Crystal; System; Method; Remark; Result
a Ga dangling bond (backed by three N) with added O near the interface of Al2SiO5 on GaN(0001); 0.8 Å into the GaN from interface 1, the Ga face, (0001), of GaN against Al2SiO5; DFT (r2SCAN); "one site in one model; the site was built around H, so may be tight; a lower structure may be missing; the passivant also bonds to other atoms; includes a wider rearrangement of the stack; not checked against measurements"; "passivation reaction energy relative to O2 molecules, with the Fermi level at GaN midgap (negative if exothermic) -1.08 eV; passivation reaction energy (negative if exothermic) from H2O, releasing H2 (Fermi level at mid-gap of GaN) 1.40 eV"
SiO2 on pseudomorphic Si0.75Ge0.25(110) with the in-plane lattice constant of Si; Si dangling bond (backed by three Si, a centre of the Pb family) with added O near the interface, 0.8 Å into the Si0.75Ge0.25 from interface 2; HISS; "one site in one model; the site was built around H, so may be tight; a lower structure may be missing; the passivant also bonds to other atoms; the defect moves or rebonds away from this site; not checked against measurements"; "passivation reaction energy relative to O2 molecules, with the Fermi level at Si0.75Ge0.25 midgap (negative if exothermic) -3.29 eV; passivation reaction energy (negative if exothermic) from H2O, releasing H2 (Fermi level at mid-gap of Si0.75Ge0.25) -0.53 eV"